| Compound | Case | Theory | Remark | Result |
|---|---|---|---|---|
| Si(100)-(2×1):F with one F per dimer atom | etch step (*O)(*Si)(*SiF)SiF + HF(g) → (*O)(*SiF)SiF2 + *SiH (HF breaking the Si-Si back bond; O inserted in one of its back bonds), 1.18 nm² surface cell | HSE06-D3(BJ)//r2SCAN+rVV10 with a ωB97M-V cluster correction | r2SCAN+rVV10 missed its lab check on barriers | activation barrier (from the adsorbed state) 1.65 eV; transition-state energy (relative to the separated reactants) 1.26 eV; reverse barrier 2.73 eV |
| non-crystalline SiO₂ with 4.1 surface OH per nm² | reaction O-H* + O-Sn(NMe2)3* → (O)2Sn(NMe2)2* + HNMe2 (later ligand exchange; following O-H* + Sn(NMe2)4 → O-Sn(NMe2)3* + HNMe2; the grafted Sn is bonded to one O of the surface), 1.45 nm² surface cell | ωB97M-V//r2SCAN+rVV10 | r2SCAN+rVV10 missed its lab check on barriers; one patch of a glass that a learned potential made | activation barrier 0.50 eV; reverse barrier (from the adsorbed products) 0.97 eV; overall barrier (largest rise from any state to a later one, desorption included) 0.91 eV |